Simulation summary

moganite (silica) was studied in r2SCAN+rVV10, where its shear modulus of elasticity equals 33 GPa and its modulus of elasticity equals 75 GPa. Experimentally, SiO2 (amorphous, silica glass) has a shear modulus of 31.2 GPa. Experimentally, SiO2 (amorphous, vitreous) has a Young's modulus of 73 GPa (298 K). Within revTPSS, ordered Hf2.5Zr0.5S4 (Cm) is found to have a theoretical density of 7.69 g/cc and a DOS(EF) of 0.34 per eV per atom. Cu7Ag (Pmmm) was studied in DFT-r2SCAN, where its shear modulus of elasticity equals 46 GPa and its modulus of elasticity equals 125 GPa. Within DFT-r2SCAN, YCo2Si2 (I4/mmm) is found to have a current spin polarization (I_maj − I_min)/(I_maj + I_min) of 0.00 %, a lowest plasma frequency ωp along any direction of 3.47 eV, a ħω_p (largest principal component) of 5.06 eV, a bulk resistivity times mean free path, ρ0λ of 14.9 10⁻¹⁶ Ω m², a ρ × λ (best axis) of 10.9 10⁻¹⁶ Ω m² and a ρλ along the worst axis of 18.2 10⁻¹⁶ Ω m².